According to DFT (r2SCAN), LaPdGa (space group P-6m2) has a volume of 23.0 Å³ per atom.

At the DFT-LDA level, F₆K₂Mo (space group P3̄m1) shows a net magnetic moment of 0.22 μB per atom.